{"compound": "AsIn6P5", "space_group": "C222, no. 21", "method": "GFN1-xTB (tight binding)", "Debye temperature from elastic constants [K]": 249.1}